{"compound": "CdZnTe2", "space_group": "P3m1", "system": "(11-20) surface, 4.5 Å film", "method": "PBE+D3(BJ)", "remark": "doubtful: it includes the strain energy of another functional's geometry", "surface energy [J m-2]": 0.32}
{"compound": "MoP", "space_group": "P-6m2", "system": "(11-20) surface, 9.6 Å film", "method": "DFT-PBEsol", "surface energy [J m-2]": 2.75}
{"compound": "In3Al2P4Sb(0 1 0) slab", "space_group": "Cm", "system": "6.2 Å slab", "method": "DFT-PBEsol", "surface energy [J m-2]": 0.72}
{"compound": "marcasite-type ruthenium diphosphide(1 1 0) slab", "space_group": "Pnnm", "system": "7.7 Å slab", "method": "CHGNet 0.3.0 (machine-learned potential)", "surface energy [J m-2]": 0.69}